DFT results

amorphous Ga-Zn-O with Ga:Zn = 1:5, Zn atom (with a share of the trapped electrons; neighbours O at 1.95, 1.97 and 2.06 Å; nearest metal Zn at 2.52 Å; 4.14 Å from the defect) at interstitial H (charge -1; as a hydroxyl; nearest metals Zn at 2.3 Å, Zn at 2.4 Å, Zn at 2.6 Å, Ga at 2.6 Å and Zn at 2.6 Å) / r²SCAN (remark: a learned potential made the glass; metals trap two of the electrons, and in HSE06 such forms are almost never as stable as charge +1; includes a lasting rearrangement of the glass) / gain of s electrons in the atom's sphere (relative to the same atom without the defect): 0.06
amorphous In-Ga-Zn-O (In:Ga:Zn = 2:1:3), Zn atom (with a share of the trapped electrons; neighbours O at 1.92, 2.02 and 2.05 Å; nearest metal In at 2.55 Å; 6.4 Å from the defect) at an O vacancy holding one H (charge -1; as H on metal; the missing O was bonded to 3 In and 1 Zn; nearest metals In at 2.0 Å, Zn at 2.4 Å, In at 2.4 Å, In at 2.5 Å and Zn at 2.9 Å) / r²SCAN (remark: a learned potential made the glass; metals trap two of the electrons, and in HSE06 such forms are almost never as stable as charge +1; includes a lasting rearrangement of the glass) / gain of s electrons in the atom's sphere (relative to the same atom without the defect): 0.06
amorphous In2O3, In atom (with a share of the trapped electrons; neighbours O at 2.08, 2.13, 2.17 and 2.59 Å; nearest metal In at 2.89 Å; 1.43 Å from the defect) at an O vacancy with one H 3.3 Å away (charge -1; as H on metal; the missing O was bonded to 3 In; the metals nearest to the vacant site are In at 1.4 Å, In at 1.9 Å, In at 2.3 Å, In at 3.1 Å and In at 3.8 Å) / r²SCAN (remark: a learned potential made the glass; metals trap two of the electrons, and in HSE06 such forms are almost never as stable as charge +1) / gain of s electrons in the atom's sphere (relative to the same atom without the defect): 0.10
amorphous In-Ga-Zn-O (In:Ga:Zn = 2:3:1), Ga atom (with a share of the trapped electrons; neighbours O at 1.88, 1.90 and 1.95 Å; nearest metal In at 2.63 Å; 1.7 Å from the defect) at an O vacancy (charge 0; the missing O was bonded to 1 In, 2 Ga and 1 Zn; nearest metals In at 1.6 Å, Ga at 1.7 Å, Ga at 2.3 Å, Zn at 2.8 Å and Ga at 3.4 Å) / r²SCAN (remark: a learned potential made the glass) / gain of s electrons in the atom's sphere (relative to the same atom without the defect): 0.07
amorphous In-Ga-Zn-O (In:Ga:Zn = 5:1:3), In atom (with a share of the trapped electrons; neighbours O at 2.13, 2.17, 2.31 and 2.51 Å; nearest metal In at 2.84 Å; 1.59 Å from the defect) at an O vacancy holding one H (charge -1; as H on metal; the missing O was bonded to 2 In and 2 Zn; nearest metals In at 1.6 Å, In at 2.0 Å, Zn at 2.1 Å, Zn at 3.2 Å and Zn at 3.5 Å) / r²SCAN (remark: a learned potential made the glass; metals trap two of the electrons, and in HSE06 such forms are almost never as stable as charge +1) / gain of s electrons in the atom's sphere (relative to the same atom without the defect): 0.12
amorphous In-Ga-O with In:Ga = 2:1, In atom (with a share of the trapped electrons; neighbours O at 2.11, 2.13, 2.24 and 2.34 Å; nearest metal Ga at 2.64 Å; 2.55 Å from the defect) at interstitial H (charge -1; as a hydroxyl; nearest metals In at 2.5 Å, Ga at 2.6 Å, In at 2.6 Å, In at 2.7 Å and In at 3.3 Å) / r²SCAN (remark: a learned potential made the glass; metals trap two of the electrons, and in HSE06 such forms are almost never as stable as charge +1) / gain of s electrons in the atom's sphere (relative to the same atom without the defect): 0.07